DFT results

Within optB88-vdW//r²SCAN+rVV10, the reaction [C4H9S]* + Ru(chd)(CO)3 → [C4H9S]Ru(chd)(CO)2* + CO (Ru(chd)(CO)3 = tricarbonyl(1,3-cyclohexadiene)ruthenium) at a full inhibitor layer of butanethiol (bound by BuSH → C4H9S* + ½ H2; 5.6 per nm²) on clean (100) surface of TiN (1.78 nm² supercell) (remark: not checked against measurements; from a constrained structure, not a true saddle; its electronic state is in doubt; the reference layer relaxed to a lower form) is found to have a surface reaction barrier starting from the adsorbed state of 5.75 eV. The reaction SiH3(g) + H* → SiH4(g) (abstraction by a radical) at a surface Ge atom next to Si on H-covered Si(001)-2×1 (2.36 nm² cell) was studied in rev-vdW-DF2//r²SCAN+rVV10 (remark: not checked against measurements), where its reaction energy with both reactants and products at infinite separation equals -0.86 eV, its reaction energy from separated reactants to adsorbed products, before desorption equals -1.08 eV and its desorption energy of the gas-phase product equals 0.22 eV. Within HSE, the Zn_Al defect in α-aluminium oxide (charge +1, spin 1, about C3 symmetry, nucleus: Zn with 6 O at 1.93 to 2.08 Å, part of the defect, 2.08 Å from the atom with the most spin) (remark: the isotropic part lacks core polarization) is found to have a ⁶⁷Zn principal hyperfine coupling constant (smallest in magnitude) of -66.2 MHz, a ⁶⁷Zn HFC tensor eigenvalue of intermediate magnitude of -66.2 MHz and a ⁶⁷Zn A-tensor principal value (largest by magnitude) of -67.5 MHz. The substitutional-interstitial Mo-N pair (Mo on the Cu site) in cubic copper (Fm-3m) (periodic simulation cell of 108 sites) was studied in PBEsol on rescaled r²SCAN geometries (remark: not checked against measurements), where its binding energy (most stable structure identified, positive for attraction and negative for repulsion) equals 1.342 eV.